| compound | case | method | remark | result |
|---|---|---|---|---|
| hydroxyl-covered hexagonal La2O3(0001) bearing 10.0 OH groups per square nanometer | Cl atom (in AlCl2; bonded to Al; accepting an H bond from O; one of 2 alike) of the adsorbed product of the step O-H* + AlCl3 → O-AlCl2* + HCl, coverage 0.83 per nm² | r²SCAN+rVV10 | one of several forms of this termination; the surface is metastable, as it has a lower form; the product may have lower forms | bond length Cl-Al 2.15 Å; hydrogen-bond length from H to its acceptor (accepted from O) 2.45 Å; height above the adsorbate-free surface's top heavy atom 2.5 Å |
| hydroxylated monoclinic HfO2(-111) surface (2.3 terminal OH/nm², 2.3 bridging OH/nm²) | Cl atom (bonded to Al, and to Hf of the surface; accepting an H bond from O) of intact adsorbed AlMeCl2, coverage 0.76 per nm² | r²SCAN+rVV10 | a bond of the surface opens | bond length Cl-Al 2.36 Å; bond length Cl-Hf (to the surface) 2.66 Å; hydrogen-bond length from H to its acceptor (accepted from O) 2.25 Å; height above the adsorbate-free surface's top heavy atom 0.6 Å |
| clean Cu(111) | Cl atom (in AlCl2; bonded to Al) of the adsorbed product of the step AlCl3 → AlCl2* + Cl*, coverage 1.14 per nm² | r²SCAN+rVV10 | the product may have lower forms | bond length Cl-Al 2.10 Å; height above the adsorbate-free surface's top heavy atom 3.6 Å |